First-principles data

Crystal & Case & Theory & Remark & Result \\
\hline
gaseous W(CO)(PH3) & name: carbonyl(phosphine)tungsten & binary-encounter-Bethe (BEB) theory on G0W0 levels//ωB97X-D3(BJ) & not checked against measurements & electron-impact ionization rate constant (Maxwellian EEDF, Te = 2 eV) 2.6e-15 m³/s; electron-impact ionization rate constant (Maxwellian EEDF, Te = 3 eV) 1.2e-14 m³/s; electron-impact ionization rate constant (Maxwellian EEDF, Te = 5 eV) 4.6e-14 m³/s; electron-impact ionization rate constant (Maxwellian EEDF, Te = 10 eV) 1.6e-13 m³/s \\
gaseous PtF(acac) & name: (acetylacetonato)fluoroplatinum & binary-encounter-Bethe (BEB) theory on Hartree-Fock orbitals with an ωB97M-V threshold & not checked against measurements & electron-impact ionization rate constant (Maxwellian EEDF, Te = 2 eV) 3.8e-16 m³/s; electron-impact ionization rate constant (Maxwellian EEDF, Te = 3 eV) 3e-15 m³/s; electron-impact ionization rate constant (Maxwellian EEDF, Te = 5 eV) 2e-14 m³/s; electron-impact ionization rate constant (Maxwellian EEDF, Te = 10 eV) 1.1e-13 m³/s \\
gaseous Y(NH2) & name: amidoyttrium & binary-encounter-Bethe (BEB) theory on G0W0 levels//ωB97X-D3(BJ) & not checked against measurements & electron-impact ionization rate constant (Maxwellian EEDF, Te = 2 eV) 3.8e-15 m³/s; electron-impact ionization rate constant (Maxwellian EEDF, Te = 3 eV) 1.4e-14 m³/s; electron-impact ionization rate constant (Maxwellian EEDF, Te = 5 eV) 4.4e-14 m³/s; electron-impact ionization rate constant (Maxwellian EEDF, Te = 10 eV) 1.2e-13 m³/s \\
gaseous TiOF2 & name: difluorooxotitanium & binary-encounter-Bethe (BEB) theory on G0W0 levels//ωB97X-D3(BJ) & not checked against measurements & electron-impact ionization rate constant (Maxwellian EEDF, Te = 2 eV) 4.3e-17 m³/s; electron-impact ionization rate constant (Maxwellian EEDF, Te = 3 eV) 5.7e-16 m³/s; electron-impact ionization rate constant (Maxwellian EEDF, Te = 5 eV) 5.3e-15 m³/s; electron-impact ionization rate constant (Maxwellian EEDF, Te = 10 eV) 3.6e-14 m³/s \\
gaseous BS & name: boron monosulfide & binary-encounter-Bethe (BEB) theory on G0W0 levels//ωB97X-D3(BJ) & not checked against measurements & electron-impact ionization rate constant (Maxwellian EEDF, Te = 2 eV) 1.5e-16 m³/s; electron-impact ionization rate constant (Maxwellian EEDF, Te = 3 eV) 1.4e-15 m³/s; electron-impact ionization rate constant (Maxwellian EEDF, Te = 5 eV) 9.1e-15 m³/s; electron-impact ionization rate constant (Maxwellian EEDF, Te = 10 eV) 4.5e-14 m³/s \\
gaseous SiH(NMe2) & name: (dimethylamido)hydridosilicon & binary-encounter-Bethe (BEB) theory on G0W0 levels//ωB97X-D3(BJ) & not checked against measurements & electron-impact ionization rate constant (Maxwellian EEDF, Te = 2 eV) 6.1e-16 m³/s; electron-impact ionization rate constant (Maxwellian EEDF, Te = 3 eV) 3.9e-15 m³/s; electron-impact ionization rate constant (Maxwellian EEDF, Te = 5 eV) 2.1e-14 m³/s; electron-impact ionization rate constant (Maxwellian EEDF, Te = 10 eV) 9.8e-14 m³/s \\
gaseous Ni(CO)2(OH2) & name: aquadicarbonylnickel & binary-encounter-Bethe (BEB) theory on Hartree-Fock orbitals with an ωB97M-V threshold & not checked against measurements; its ionization threshold is unsure & electron-impact ionization rate constant (Maxwellian EEDF, Te = 2 eV) 3.9e-16 m³/s; electron-impact ionization rate constant (Maxwellian EEDF, Te = 3 eV) 2.2e-15 m³/s \\
gaseous IrBr(CO) & name: bromo(carbonyl)iridium & binary-encounter-Bethe (BEB) theory on G0W0 levels//ωB97X-D3(BJ) & not checked against measurements & electron-impact ionization rate constant (Maxwellian EEDF, Te = 2 eV) 5.4e-16 m³/s; electron-impact ionization rate constant (Maxwellian EEDF, Te = 3 eV) 4e-15 m³/s; electron-impact ionization rate constant (Maxwellian EEDF, Te = 5 eV) 2.3e-14 m³/s; electron-impact ionization rate constant (Maxwellian EEDF, Te = 10 eV) 1.1e-13 m³/s \\
gaseous Zr(NH2)2(NMe2) & name: diamido(dimethylamido)zirconium & binary-encounter-Bethe (BEB) theory on G0W0 levels//ωB97X-D3(BJ) & not checked against measurements & electron-impact ionization rate constant (Maxwellian EEDF, Te = 2 eV) 2.3e-15 m³/s; electron-impact ionization rate constant (Maxwellian EEDF, Te = 3 eV) 1e-14 m³/s; electron-impact ionization rate constant (Maxwellian EEDF, Te = 5 eV) 4.3e-14 m³/s; electron-impact ionization rate constant (Maxwellian EEDF, Te = 10 eV) 1.7e-13 m³/s \\
gaseous V(SiH3)Cl3 & name: trichloro(silyl)vanadium & binary-encounter-Bethe (BEB) theory on G0W0 levels//ωB97X-D3(BJ) & not checked against measurements & electron-impact ionization rate constant (Maxwellian EEDF, Te = 2 eV) 3.6e-16 m³/s; electron-impact ionization rate constant (Maxwellian EEDF, Te = 3 eV) 3.4e-15 m³/s; electron-impact ionization rate constant (Maxwellian EEDF, Te = 5 eV) 2.4e-14 m³/s; electron-impact ionization rate constant (Maxwellian EEDF, Te = 10 eV) 1.3e-13 m³/s \\
gaseous MoF(NH2) & name: amidofluoromolybdenum & binary-encounter-Bethe (BEB) theory on G0W0 levels//ωB97X-D3(BJ) & not checked against measurements & electron-impact ionization rate constant (Maxwellian EEDF, Te = 2 eV) 5.5e-16 m³/s; electron-impact ionization rate constant (Maxwellian EEDF, Te = 3 eV) 3.4e-15 m³/s; electron-impact ionization rate constant (Maxwellian EEDF, Te = 5 eV) 1.8e-14 m³/s; electron-impact ionization rate constant (Maxwellian EEDF, Te = 10 eV) 7.7e-14 m³/s \\
gaseous [AlMe2(OiPr)]2 & name: isopropoxodimethylaluminium dimer & binary-encounter-Bethe (BEB) theory on G0W0 levels//ωB97X-D3(BJ) & not checked against measurements & electron-impact ionization rate constant (Maxwellian EEDF, Te = 2 eV) 8e-16 m³/s; electron-impact ionization rate constant (Maxwellian EEDF, Te = 3 eV) 7.1e-15 m³/s; electron-impact ionization rate constant (Maxwellian EEDF, Te = 5 eV) 4.9e-14 m³/s; electron-impact ionization rate constant (Maxwellian EEDF, Te = 10 eV) 2.7e-13 m³/s \\
gaseous Te(OH)(OiPr) & name: hydroxo(isopropoxo)tellurium & binary-encounter-Bethe (BEB) theory on G0W0 levels//ωB97X-D3(BJ) & not checked against measurements & electron-impact ionization rate constant (Maxwellian EEDF, Te = 2 eV) 7.1e-16 m³/s; electron-impact ionization rate constant (Maxwellian EEDF, Te = 3 eV) 4.7e-15 m³/s; electron-impact ionization rate constant (Maxwellian EEDF, Te = 5 eV) 2.6e-14 m³/s; electron-impact ionization rate constant (Maxwellian EEDF, Te = 10 eV) 1.3e-13 m³/s \\
gaseous Ga(SiH3)3 & name: tris(silyl)gallium & binary-encounter-Bethe (BEB) theory on G0W0 levels//ωB97X-D3(BJ) & not checked against measurements & electron-impact ionization rate constant (Maxwellian EEDF, Te = 2 eV) 6.9e-16 m³/s; electron-impact ionization rate constant (Maxwellian EEDF, Te = 3 eV) 5.2e-15 m³/s; electron-impact ionization rate constant (Maxwellian EEDF, Te = 5 eV) 3.2e-14 m³/s; electron-impact ionization rate constant (Maxwellian EEDF, Te = 10 eV) 1.5e-13 m³/s \\
gaseous InMe(NH3) & name: ammine(methyl)indium & binary-encounter-Bethe (BEB) theory on G0W0 levels//ωB97X-D3(BJ) & not checked against measurements & electron-impact ionization rate constant (Maxwellian EEDF, Te = 2 eV) 1.4e-15 m³/s; electron-impact ionization rate constant (Maxwellian EEDF, Te = 3 eV) 6.4e-15 m³/s; electron-impact ionization rate constant (Maxwellian EEDF, Te = 5 eV) 2.7e-14 m³/s; electron-impact ionization rate constant (Maxwellian EEDF, Te = 10 eV) 1e-13 m³/s \\
gaseous GeCl3(OiPr) & name: trichloro(isopropoxy)germane & binary-encounter-Bethe (BEB) theory on G0W0 levels//ωB97X-D3(BJ) & not checked against measurements & electron-impact ionization rate constant (Maxwellian EEDF, Te = 2 eV) 3e-16 m³/s; electron-impact ionization rate constant (Maxwellian EEDF, Te = 3 eV) 3.2e-15 m³/s; electron-impact ionization rate constant (Maxwellian EEDF, Te = 5 eV) 2.6e-14 m³/s; electron-impact ionization rate constant (Maxwellian EEDF, Te = 10 eV) 1.5e-13 m³/s \\